Simulation summary

crystal & space group & theory & average nearest-neighbor distance at the 8-coordinate Ni site [angstrom] \\
\hline
NiAu$_{2}$AgSn$_{4}$ & #10 & PBEsol & 2.666 \\
NiMo$_{3}$ & #10 & PBEsol & 2.645 \\